DFT results

formula, space group, system, method, remark, total spin population on the N atoms [electrons], total spin population on the O atoms [electrons], total spin population on the Si atoms [electrons], total spin population on the Zr atoms [electrons]
ZrSiO4, I41/amd, "N on O's site, charge +3, spin 1, about C1 symmetry", DD-PBE0 on HSE06 geometries, "this charge is never the stable one; a lower, rearranged state exists", 1.51, 0.46, 0.02, 0.02